DFT results

Within a collision-limit estimate on ωB97M(2)//PBE0-D3(BJ) with Lindemann falloff, the gas-phase reaction RuF5 → RuF4 + F (remark: not checked against measurements) is found to have an upper-limit log10 k (k in s⁻¹) at 300 °C with 100 Pa of N2 as bath gas of -6.8.

Within rev-vdW-DF2, substitutional Re on the Mo site next to Se vacancy in freestanding 2H-MoSe2 monolayer (remark: not checked against measurements) is found to have a pairing energy (neutral defects, energy cost of separating the pair) of 0.69 eV.

the reaction Mo((CH3)3CN)2(N(CH3)2)2(NH2)* → Mo((CH3)3CN)2(N(CH3)2)2(NH)* + H* on Mo/N-terminated β-Mo2N(001) was studied in rev-vdW-DF2, where its TS N···H distance (bond cleavage) equals 1.45 Å, its absolute value of the transition-state imaginary frequency, frozen slab equals 1365 1/cm, its q_Bader(ads) at the TS equals -1.31 e and its ΔE_ZPE‡ for the forward reaction equals -0.15 eV.

An oxygen substitutional on arsenic in cubic boron monoarsenide (charge +1, O relaxed off the site, no free-carrier scattering, 1e20 defects/cm³, 300 K, relaxation-time approximation) was studied in r2SCAN + T-matrix and Boltzmann transport (remark: this method missed its lab check on dopants that give free carriers), where its frequency at which the cumulative κ_L reaches 50% of its total equals 1.8 THz and its phonon mean free path Λ corresponding to a normalized cumulative thermal conductivity of 50% equals 710 nm.

Within HSE06, the tantalum interstitial in diamond cubic elemental silicon (charge +1, spin 1, about C3v symmetry, nucleus: Si with 4 Si at 2.34 to 2.35 Å, 4.54 Å from the atom with the most spin, mean of 6 alike) (remark: the ground state is unsure; sensitive to the k-mesh; the isotropic part lacks core polarization) is found to have a weakest principal silicon-29 hyperfine coupling of -5.07 MHz, a median-magnitude eigenvalue of A(²⁹Si) of -5.11 MHz and a ²⁹Si A-tensor eigenvalue of greatest magnitude of -5.51 MHz.

Al(C2H5)* + H* → Al* + C2H6* on the Al-terminated Al3Ti(110) surface was studied in r2SCAN+rVV10//rev-vdW-DF2 (remark: the same calculation in rev-vdW-DF2 missed its lab check), where its activation energy relative to the separately adsorbed reactants equals 1.77 eV.

polar orthorhombic (Pca21) HfO2 with Ti on 12.5% of the cation sites ((001) film at 0% biaxial strain, one quasi-random Hf28Ti4O64 cell, single domain, axis 1 the long one and 3 along the polarization as counted from fluorite) was studied in PBEsol (remark: not checked against measurements), where its e33 piezoelectric coefficient equals -1.81 C m⁻², its e31 piezoelectric coefficient equals -2.95 C m⁻², its e32 piezoelectric coefficient equals -2.05 C m⁻², its e15 piezoelectric coefficient equals -0.52 C m⁻² and its e24 piezoelectric coefficient equals 0.73 C m⁻².

A Ga atom (neighbours O at 1.87, 1.90, 1.92 and 2.01 Å; H at 1.78 Å; nearest metal Ga at 3.13 Å; 1.78 Å from the defect) at an O vacancy holding one H (charge -1; as H on metal; the missing O was bonded to 1 In and 2 Ga; nearest metals Zn at 1.7 Å, In at 1.8 Å, In at 2.3 Å, In at 2.4 Å and Ga at 3.5 Å) in amorphous In-Ga-Zn-O (In:Ga:Zn = 4:1:1) was studied in LAK on r2SCAN geometries (remark: such values missed their lab check; a learned potential made the glass; metals trap two of the electrons, and in HSE06 such forms are almost never as stable as charge +1), where its ⁷¹Ga quadrupole coupling constant (C_Q) equals 9.2 MHz and its asymmetry parameter η of the electric field gradient tensor equals 0.52.

Within r2SCAN, an O atom (bonded to 2 In and 2 Zn; 3.74 Å from the defect) at interstitial H (charge -1; as a hydroxyl; nearest metals In at 2.6 Å, In at 2.7 Å, In at 2.7 Å, Zn at 2.9 Å and Zn at 3.1 Å) in amorphous In-Zn-O with In:Zn = 1:1 (remark: such values missed their lab check; a learned potential made the glass; metals trap two of the electrons, and in HSE06 such forms are almost never as stable as charge +1; includes a lasting rearrangement of the glass) is found to have a C_Q(¹⁷O) of 2.14 MHz and an asymmetry parameter η of the electric field gradient tensor of 0.39.

A surface O atom (bonded to Ir, and to C of the adsorbate; 0.8 Å above the adsorbate-free surface's top heavy atom) beside reacted CH2 (split into CH (on Ir and O) and H (on Ir)) on Ir(111), with a quarter layer of O in fcc hollows (2×2) (coverage 0.98 per nm²) was studied in PBEsol ΔSCF on r2SCAN+rVV10 geometries (remark: other products may be lower), where its O 1s core-level binding energy relative to E_F (calibrated against one experimental peak) equals 531.10 eV.

Within rev-vdW-DF2//r2SCAN+rVV10, bis(ethylcyclopentadienyl)ruthenium adsorbed on a full inhibitor layer of hexafluoroacetylacetone (enol) (bound by Hhfac → C5HO2F6* + ½ H2; 2.8 per nm²) on bare TiN(100) (1.78 nm² cell) (remark: not checked against measurements; its electronic state is in doubt) is found to have an energy of molecular adsorption, with negative values meaning bound of -0.51 eV.

Within transition-state theory on r2SCAN+rVV10 with RPBE's prefactor, a single ruthenium adatom on Co(0001) whose surface layer is a quarter Si (remark: not checked against measurements; the added element's arrangement is assumed) is found to have a hopping rate per path in the easiest direction at 25 °C of 2.2e+09 s⁻¹, a hopping rate per path in the easiest direction at 100 °C of 9.7e+09 s⁻¹, a hopping rate per path in the easiest direction at 250 °C of 5.2e+10 s⁻¹ and a hopping rate per path in the easiest direction at 400 °C of 1.3e+11 s⁻¹.